Calculated properties

ωB97M-V//r²SCAN+rVV10 predicts that Si(100)-(2×1) with one OH and one H on each dimer (OH all on the same side of the row) and adsorbed AlCl3 (non-dissociative adsorption, θ = 0.85 nm⁻²) (remark: not checked against measurements) has an adsorption energy relative to ½ Al2Cl6 of -1.38 eV.
r²SCAN+rVV10//rev-vdW-DF2 gives HCO adsorbed on a (0001) ruthenium surface already carrying 1.9 ethylcyclopentadienyl ligands per square nanometer (surface cell area 1.59 nm²) (remark: the same calculation in rev-vdW-DF2 missed its lab check on clean surfaces; an adsorbed state may be short-lived) a formation energy (gas-phase references: CH4, H2O, H2) of 1.36 eV.
r2SCAN gives an O atom (bonded to 2 In and 1 Ga; 3.89 Å from the defect) at interstitial H (charge -1; as a hydroxyl; nearest metals Zn at 2.5 Å, In at 2.7 Å, In at 2.9 Å, Zn at 3.0 Å and In at 3.4 Å) in amorphous InGaZnO4 of low density (5.24 g/cm³) (remark: not checked against measurements; a learned potential made the glass; the structure isn't a minimum in HSE06; it may ionize in a larger cell; metals trap two of the electrons, and in HSE06 such forms are almost never as stable as charge +1; without the cell's charged background, about 0.2 eV higher per unit of positive charge; with the core hole its sign may differ) an initial-state ΔBE(O 1s) vs. the O mean in the defect-free film of 0.27 eV and an O 1s BE shift (initial state only, same atom, defective minus pristine) of -0.03 eV.
r²SCAN+rVV10 predicts that bare Ir(111) following bromine adsorption, 1.3 × 10¹⁴ cm⁻² Br added (0.76 nm² surface cell) (remark: this method missed its lab check on level shifts) has a Φ of 5.21 eV and a work-function difference, modified minus unmodified surface of -0.44 eV.
r²SCAN+rVV10 on rev-vdW-DF2 geometries predicts that an ordered monolayer of the aminosilane C6H17NSi (O-H* + R-SiMe2(NMe2) → O-SiMe2R* + HNMe2, R = ethyl) on α-quartz SiO2(0001) with a surface concentration of geminal silanols of 9.7 × 10¹⁴ cm⁻² (packing density 2.44 molecules/nm², 2 per supercell) (remark: not checked against measurements) has a ΔE_rxn per molecule (vs uncoated surface + gas, negative if favourable) of -0.81 eV.
ωB97M(2)//PBE0-D3(BJ) gives the gas-phase reaction Zn(NiPr2)2 → ZnH(NiPr2) + iPrN=CMe2 (remark: not checked against measurements) a ΔH^‡(298 K), single step of 171.4 kJ/mol.
PBEsol on HSE06 geometries gives interstitial N paired with interstitial N in m-HfO2 (charge -1, spin 1/2, about Ci symmetry, nucleus: O with 4 Hf at 2.15 to 2.26 Å, 4.54 Å from the atom with the most spin, mean of 2 alike) an isotropic hyperfine parameter a for ¹⁷O of -3.03 MHz, a ¹⁷O anisotropic HFCC A_aniso (A∥ = A_iso + 2A_aniso) of -0.62 MHz, a nuclear quadrupole coupling constant of ¹⁷O of -0.77 MHz and a Voronoi spin population of the atom of 0.004 electrons.
ωB97X-D3(BJ) predicts that the transition state of the gas-phase ligand exchange Nb((CH3)3CN)(N(CH3)2)3 + SiH2Cl2 → Nb((CH3)3CN)(N(CH3)2)2Cl + SiH2ClN(CH3)2 (singlet path) has a r_Si–N (forming bond) of 2.63 Å and a BO_Mayer(Si–N) of the forming bond of 0.18.